Computed values

Calculations on the (10-10) facet of Y3NiPt2Zn3 (P-62m) (Pt termination above Y) with DFT-r2SCAN yield a work function of 3.65 eV.
With r2SCAN with HSE06 band edges, we obtain for a lithium monovacancy (V(Li)) in LiTiF5 (C2/c) (Δμ at the growth limit of lowest defect ΔH_f) (remark: further charges may be stable) a formation energy with Fermi level in mid gap of 0.49 eV.
With r2SCAN+rVV10, we obtain for Nb and S on each other's sites in NbS3-HP (charge: 0) (remark: ends as another defect, in which an exchanged atom lies far from the site that it was given) an energy to exchange two nearby atoms of 3.79 eV.
With DFT-r2SCAN, we obtain for the (110) facet of A15 V3Ga (Pm-3n) (2 Ga termination above 2 V) a work function of 4.71 eV.
With r2SCAN with HSE06 band edges, we obtain for Ni on V's site in brannerite-type CdV2O6 (C2/m) (in the growth that favours it most) a formation energy with Fermi level in mid gap of 3.47 eV.
With DFT-HSE06, we obtain for a substitutional iron impurity at the aluminum site (Fe(Al)) in α-Al2O3 (R-3c) an emission width at 300 K (hole capture at charge -1) of 0.77 eV.
With DFT-r2SCAN, we obtain for a dilute Se solute in V2AlC MAX phase (remark: it replaces Al) a heat of solution at saturation of 2.25 eV and a change of volume of -0.3 Å³ per solute atom.
Calculations on the (101) facet of ordered AgIn0.5Al0.5Se2 (I-4) (Se termination above In, from the bulk band edges) with DFT-HSE06 yield an ionization energy of 6.23 eV.